arsenic dangling bond (backed by two gallium atoms and one indium atom) with added hydrogen near the interface of In0.5Ga0.5As(110) with Al2O3, 0.6 Å from interface 1 into the In0.5Ga0.5As, whose upper (110) face abuts Al2O3 by r2SCAN meta-GGA (remark: one site in one model; shallow levels aren't counted; a lower structure may be missing) → stable charge across the gap of In0.5Ga0.5As 0.00 e